monoclinic Nb4 Ta5 Ti4 (space group C2/m) by r2SCAN -> calculated energy gap 0.00 eV
hexagonal Al3 Rh1 Y2 (space group P63/mmc) by r2SCAN -> distance between the nearest rhodium and aluminum atoms 2.68 Å, distance between the nearest yttrium and aluminum atoms 3.13 Å
tetragonal Fe1 Pt6 V1 (space group P4/mmm) by r2SCAN (remark: metallic, and in good metals electrons carry most of the heat) -> bulk modulus divided by modulus of rigidity 2.41, longitudinal elastic wave velocity (vl) 4.67 km s⁻¹, S-wave velocity VS 2.41 km s⁻¹, Debye-averaged speed of sound 2.70 km s⁻¹, θ_Debye 328 K, minimum lattice thermal conductivity 0.88 W/mK
monoclinic Cr1 Si1 Te4 (space group C2/m) by r2SCAN+rVV10 -> formation enthalpy -0.18 eV atom⁻¹
cubic Cu1 Ga12 Y4 (space group Im-3m) by r2SCAN -> average Bader volume of Y 15.6 Å3, average Bader volume of Cu 16.0 Å3, average Bader volume of Ga 19.7 Å3
SrAgSn3 (space group Cmcm) by r2SCAN -> average Bader volume of Sr 22.4 Å3, average Bader volume of Ag 26.2 Å3, average Bader volume of Sn 31.0 Å3
orthorhombic gadolinium aluminate by r2SCAN shifted to the HSE06 gap -> direct absorption onset at α = 1 μm⁻¹ 6.87 eV, calculated excess of the optical onset over the energy gap 0.03 eV, direct absorption onset at α = 10 μm⁻¹ 6.93 eV, direct optical absorption coefficient α at λ = 589 nm 0.00 per μm, ideal solar cell efficiency η (thickness L = 0.5 μm, direct absorption) 0.0 %
rhombohedral Cl1 La3 O3 (space group R-3) by r2SCAN -> density of states effective mass for electrons 3.7 m₀, CB effective density of states at 300 K 1.8e+20 per cm³, energy of the next same-spin conduction band above the lowest conduction band 0.03 eV, hole effective mass mp* 3.3 m₀, DOS effective mass m*_DOS (holes) 4.4 m₀, effective density of states for holes at T = 300 K 2.4e+20 per cm³
rhombohedral Ba3 Mn2 O9 Pt1 (space group R-3m) by r2SCAN+U -> cell volume per atom 13.5 Å³/atom
monoclinic P3 Sc2 Ti1 (space group C2/m) by r2SCAN -> density of states at the Fermi level 0.37 per eV per atom
orthorhombic Mo5 Rh6 W1 (space group Cmmm) by r2SCAN -> shortest Mo–Mo distance 2.72 Å, shortest Rh–Rh distance 2.73 Å, distance between the nearest tungsten and molybdenum atoms 2.73 Å
monoclinic Ca1 O6 W2 (space group C2/m) by r2SCAN+U shifted to the HSE06 gap -> calculated excess of the optical onset over the energy gap 0.07 eV, direct absorption onset at α = 10 μm⁻¹ 2.03 eV, direct optical absorption coefficient α at λ = 589 nm 12 per μm, ideal solar cell efficiency η (thickness L = 0.5 μm, direct absorption) 23.5 %